DFT results

1. Pd3Pb2As (Cmc21, #36), r2SCAN-optimized geometry, lattice parameters a > b > c: hybrid DFT (HSE06) a-axis ρ₀λ figure of merit in the constant-mean-free-path approximation 29.2 ×10⁻¹⁶ Ω m², resistivity–mean free path product for transport along b, constant-λ approximation 22.2 ×10⁻¹⁶ Ω m², ρ₀λ product along c (constant mean free path approximation) 23.5 ×10⁻¹⁶ Ω m², ρλ (constant λ, from direction-averaged σ) 24.6 ×10⁻¹⁶ Ω m²